Computed values

Crystal & Symmetry & System & Method & Result \\
\hline
SnIn3Au4 & Pmm2 & -3% biaxial strain in the (010) plane & PET-OMat-S (machine-learned potential) & energy relative to the unstrained cell 6.950 meV/atom; mean in-plane stress, positive in tension -1.574 GPa \\
Cr2FeKO8 & C2/m & +2% biaxial strain in the (001) plane & SevenNet-l3i5 (machine-learned potential) & energy relative to the unstrained cell 3.034 meV/atom; mean in-plane stress, positive in tension 1.494 GPa \\
Sn3GeSi2N8 & Pm & +1.5% biaxial strain in the (100) plane, other dimensions held & r2SCAN meta-GGA & energy relative to the unstrained cell 6.178 meV/atom; mean in-plane stress, positive in tension 5.105 GPa \\
PtPdGe & Amm2 & +5.4% shear strain between [010] and [001] & PET-MAD-S 1.6 (machine-learned potential) & energy relative to the unstrained cell 2.937 meV/atom; shear stress 1.188 GPa \\